clean m-HfO2(001), surface O atom (bonded to 2 Hf, and to Al of the adsorbate; 0.1 Å above the adsorbate-free surface's top heavy atom) beside intact adsorbed AlMe2Cl, coverage 0.95 per nm² by r2SCAN+rVV10 (remark: the surface is metastable, as it has a lower form; a bond of the surface opens) → smallest bond length d(O–Hf) 2.03 Å, length of the longest oxygen–hafnium bond 2.17 Å, bond length between surface O and adsorbate Al 1.80 Å
α-MoTe2, molybdenum-site bismuth by HSE (remark: spin-orbit coupling matters here, and is left out; this method missed its lab check) → ε(0/+1) − Ev 0.28 eV, Ec − ε(0/+1) 0.93 eV, ε(-1/0) − Ev 0.55 eV, Ec − ε(-1/0) 0.66 eV, ε(-2/-1) − Ev 0.84 eV, Ec − ε(-2/-1) 0.37 eV
gaseous Al(MeCp), name: (methylcyclopentadienyl)aluminium by G0W0@ωB97X-D3(BJ)//ωB97X-D3(BJ) (remark: not checked against measurements) → ionisation energy of occupied level 8, counted from the highest, degenerate levels grouped 14.8 eV, ionisation energy of occupied level 9, counted from the highest, degenerate levels grouped 15.0 eV, ionisation energy of occupied level 10, counted from the highest, degenerate levels grouped 17.0 eV, ionisation energy of occupied level 11, counted from the highest, degenerate levels grouped 17.9 eV, ionisation energy of occupied level 12, counted from the highest, degenerate levels grouped 18.3 eV, ionisation energy of occupied level 13, counted from the highest, degenerate levels grouped 21.6 eV
amorphous 2:3:1 indium-gallium-zinc oxide, O atom (bonded to 1 In, 1 Ga and 1 Zn; to 1 In and 2 Ga without the defect; 1.98 Å from the defect) at an O vacancy (charge +2; the missing O was bonded to 1 In, 2 Ga and 1 Zn; nearest metals Zn at 2.2 Å, Ga at 2.3 Å, Ga at 2.3 Å, In at 2.5 Å and Ga at 3.3 Å) by HSE06 on r2SCAN geometries (remark: such values missed their lab check; a learned potential made the glass; includes a lasting rearrangement of the glass) → C_Q (e²qQ/h) of ¹⁷O 5.20 MHz
gas-phase ligand-exchange reaction In(CH3)3 + GeH4 → InH(CH3)2 + GeH3CH3 by r2SCAN-D4//ωB97X-D3(BJ) (remark: not checked against measurements) → H(TS) − H(separated reactants) at 298 K on the singlet (S = 0) surface 129.2 kJ mol⁻¹
clean W(110), reaction WCl5 → WCl4* + Cl* (dissociative adsorption), 1.13 nm² cell by RPBE//r2SCAN+rVV10 (remark: not checked against measurements) → ΔE_ads before reaction (negative if bound) -3.55 eV, reaction energy from separated reactants to product -3.56 eV, E_rxn at the most stable site found (product vs. separated reactants) -4.14 eV
hydroxylated α-Al2O3(0001), with 15.3 bridging OH per nm², band of the Al-O stretch of OH bonded to two Al (one mode per cell) at the reacting site after the step O-H* + O-SiMe2(NMe2)* → (O)2SiMe2* + HNMe2 (earlier: SiMe2(NMe2)2 binds at O-H and loses NMe2 as HNMe2), 1.4 nm² cell by r2SCAN+rVV10 (remark: the product may have lower forms) → average bond length for the stretching mode 1.814 Å, Cartesian force constant of the bonded pair projected onto the bond axis 11.2 eV/Å²
the reactant complex of the gas-phase abstraction Rh(EtCp)(CO)2 + OH → Rh(cyclo[C(CHCH3)CHCHCHCH])(CO)2 + H2O, doublet by PBE0-D3(BJ)//ωB97X-D3(BJ) (remark: not checked against measurements) → relative enthalpy at 298 K (vs. separated reactants) -66.5 kJ mol⁻¹
antipolar orthorhombic (Pbca) HfO2 with Sr on 6.25% of the cation sites and compensating vacancies on 3.12% of the O sites, with the dopants filling adjacent cation planes in turn, normal to the polar phase's c axis, stress-free, Hf30Sr2O62 cell by r²SCAN (remark: not checked against measurements) → shortest cell edge in the pseudocubic setting 5.030 Å, intermediate edge length of the pseudocubic cell 5.115 Å, largest pseudocubic lattice parameter 5.247 Å
4H-SiC in P6_3mc, silicon-site scandium adjacent to carbon-site sulfur, 4H polytype, charge +1, on the C site with 4 Si at 1.89 Å and the Si site with 4 C at 1.88 to 1.89 Å, atom: C with 3 Si at 1.82 to 1.85 Å and 1 Sc at 2.07 Å, 2.1 Å from the defect by r2SCAN ΔSCF (remark: such values missed their lab check) → carbon 1s core-electron binding energy minus its value at the same site in the defect-free lattice -0.72 eV, C 1s core-level binding energy shift relative to the average over C sites in the perfect crystal -0.74 eV, initial-state term of ΔEB(C 1s) (defective minus perfect crystal, same site) -0.63 eV, final-state relaxation contribution to the C 1s BE shift from the perfect-lattice value at the same site -0.09 eV
amorphous In-Ga-Zn oxide (In:Ga:Zn = 3:2:1), O atom (bonded to 2 In and 2 Zn at 1.88 to 2.48 Å), defect-free, quenched sample 5 by r2SCAN with semicore states (remark: such values missed their lab check; a learned potential made the glass; the sign means little, as η is near 1) → C_Q (e²qQ/h) of ¹⁷O -1.47 MHz
a Ga vacancy with added H near the interface of Al2SiO5 on GaN(0001), 3.5 Å into the GaN from interface 1, the Ga face, (0001), of GaN against Al2SiO5 by r²SCAN (remark: one site in one model; the defect moves or rebonds away from this site; includes a wider rearrangement of the stack; an unsure charge correction; the same calculation in HSE06 missed its lab check) → Et − Ev (+4/+3), GaN 0.09 eV, Et − Ev (+3/+2), GaN 1.11 eV, Et − Ev (+3/-1), GaN 1.00 eV